First-principles data

Crystal  Symmetry  System  experiment  Functional  Remark  Result
Zr3C  Immm  -  -  SevenNet-0 (machine-learned potential)  -  softest optical mode frequency at q = 0 (negative if unstable) 117.1 cm-1
NaLiSrBr4  Cm, no. 8  at 2 GPa  -  HSE06  -  longest center-to-vertex distance in the Na coordination polyhedron 2.889 Å; volume change -11.69 %
Mo3Ru  P2/m, no. 10  -  -  r²SCAN  -  Ru-site bond length averaged over the 14 nearest neighbours 2.874 Å
ordered Cd0.25Zn0.75S0.75Te0.25  P3m1, no. 156  -  -  HSE06  -  volume 23.5 Å^3/atom
TaNbV2N4  Pmm2  -  -  MACE-MPA-0 (machine-learned potential)  -  formation energy -0.95 eV atom⁻¹
Ge3S5Se  Cm, no. 8  -  -  rVV10  doubtful: the gap is so narrow that the bands may be crossed or inverted  calculated min. direct gap 0.189 eV
Ba3Al2MoO9  P-3m1, no. 164  at 6 GPa  -  mTASK  -  calculated band gap 2.49 eV
Mg6TiNb2Pb3  C2/m, no. 12  -  -  HSE06  -  calculated band gap 0.00 eV
InPtPd2  P4/mmm, no. 123  -  -  HSE03  -  calculated band gap 0.00 eV
Zn2SnSiN4  I-4  +1% biaxial strain in the (001) plane  -  PBEsol  -  total (electronic + ionic) dielectric constant 11.5
LaCo2Ga2B  P4/mmm, no. 123  +3.38% shear strain between [100] and [001]  -  r²SCAN  -  calculated band gap 0.00 eV
ordered Ta3Te1.5S0.5  Amm2, no. 38  -2% uniaxial strain along [010]  -  rVV10  -  volume 22.3 Å^3/atom
CoMoCu  P4/nmm, no. 129  -  -  AM05  -  formation energy 0.15 eV atom⁻¹
K3EuBi2S6  C2/m  -  -  HSE06  doubtful  calculated band gap 0.92 eV
CaCdBi  I4/mmm  -  -  r²SCAN  -  volume 28.4 Å^3/atom
NaNbSe2  P6_3/mmc, no. 194  -  -  PET-OMAD-S (machine-learned potential)  -  bulk modulus B0 64 GPa
Be4Te3O  P-43m, no. 215  -  -  AM05  without LO-TO splitting  highest optical phonon frequency at Γ 553 cm-1
Sc3InO  Pm-3m, no. 221  -  -  PBEsol  -  formation energy -1.59 eV atom⁻¹
AuAgS4  P2/c, no. 13  -  -  PET-OMAD-S (machine-learned potential)  -  bulk modulus B0 42 GPa
half-Heusler NbRuSb  -  -2.4% biaxial strain in the (001) plane  -  r²SCAN  -  ρ 9.187 g/cm3; mean nearest-neighbor separation 2.648 Å; minimum distance from Ru to its nearest neighbors 2.648 Å; longest center-to-vertex distance in the Ru coordination polyhedron 2.648 Å; lattice strain perpendicular to the (001) planes 2.413 %
ScTiFe4  F-43m  -  -  r2SCAN+rVV10  doubtful  total magnetic moment per atom 1.13 μB/atom
CaIrPd  Imma  -  -  HSE06  doubtful: it includes the strain energy of another functional's geometry  formation energy -0.57 eV atom⁻¹
MgHfN2  R-3m, no. 166  -  -  r²SCAN  -  formation energy -1.76 eV atom⁻¹
ordered ScIn0.5Al1.5Sb3  Pm, no. 6  -  -  optB88-vdW  -  density of states within about 0.4 eV of the Fermi energy 0.423 states/eV per atom
cubic titanium trialuminide  -  -  -  SCAN+rVV10  -  volume 15.4 Å^3/atom
SrV2O6  C2/m  at 4 GPa  -  PBEsol  -  softest optical mode frequency at q = 0 (negative if unstable) 103.7 cm-1; orientationally averaged electronic relative permittivity εr,∞ 5.299; isotropically averaged refractive index n(λ → ∞) 2.302
zinc cyanamide (ZnCN2)  R-3m, no. 166  -  -  PBEsol  -  total (electronic + ionic) dielectric constant 17.0
AlPbO3  P-31m  -  -  MS-B86bl  -  formation energy -1.76 eV atom⁻¹
cadmium zirconate (CdZrO3)  Pnma, no. 62  on the lattice of CaZrO3  -  evGW@r2SCAN  -  calculated band gap 4.01 eV
ordered Sc0.75In0.25N  I4/mmm, no. 139  -  -  r²SCAN  without LO-TO splitting  highest optical phonon frequency at Γ 532 cm-1
V2NbMo  P4/mmm, no. 123  -  -  MACE-MPA-0 (machine-learned potential)  without LO-TO splitting  highest optical phonon frequency at Γ 243 cm-1
cinnabar-type mercury selenide  -  -1.5% biaxial strain in the (11-20) plane  unstrained HgSe (F-43m): band gap 0.0 eV (zero-gap material)  HSE06+D3(BJ)  -  calculated min. direct gap 1.280 eV; strain energy per atom 2.481 meV/atom; mean in-plane normal stress in the tension-positive convention -1.113 GPa